Simulation summary

Formula  Symmetry  System  Theory  Remark  Result
PdCd  P4/mmm  -  TASK  not checked against measurements  resistivity–mean free path product for transport along a, constant-λ approximation 14.1 ×10⁻¹⁶ Ω m²; (ρ₀λ)_c, constant mean free path 8.62 ×10⁻¹⁶ Ω m²; (ρ₀λ)_avg, average over transport directions, constant mean free path 11.6 ×10⁻¹⁶ Ω m²
monoclinic HfO2 (-111), hydroxylated to 2.3 terminal and 2.3 bridging OH per nm², with 0.8 HCl adsorbed per nm²  -  removal of one surface atom as H2O(g), 1.31 nm² supercell  rev-vdW-DF2//r2SCAN+rVV10  not checked against measurements; an upper bound  energy cost of removal at the easiest site found, with any ligands abstracted from the surface 1.33 eV
a-In-Ga-Zn-O (In:Ga:Zn = 1:4:1) containing an Cl_i defect  -  site where it sits as a chloride ion in charge state -1, Cl bonded to Ga at 2.32 Å and In at 2.61 Å, EF at the CBM, relative to ½Cl2  DD-PBE0  a learned potential made the glass; not checked against measurements; one site in one model; includes a lasting rearrangement of the glass  E_f (q = -1) -2.26 eV
OH-terminated α-cristobalite SiO2(101) bearing 4.9 single Si–OH groups per square nanometer  -  Cl atom (in Cl3HHfInO2; bonded to Hf; accepting 2 H bonds from O) of the adsorbed product of the step In-O-H* + HfCl4 → In-O-HfCl3* + HCl (earlier: InMe3 binds at O-H and loses Me as CH4, then H2O replaces the grafted group's Me with OH, releasing CH4 (twice)), 0.61 nm⁻² coverage  r2SCAN ΔSCF on r2SCAN+rVV10 geometries  not checked against measurements; the product may have lower forms  EB(Cl 2p3/2) − EB(Cl 2p3/2, Cl bonded to Hf in HfCl4 gas) -1.19 eV; Cl 2p3/2 initial-state shift vs. Hf-bound Cl in HfCl4(g) -0.50 eV; final-state relaxation contribution to the Cl 2p3/2 chemical shift from chlorine bonded to hafnium in the free HfCl4 molecule -0.69 eV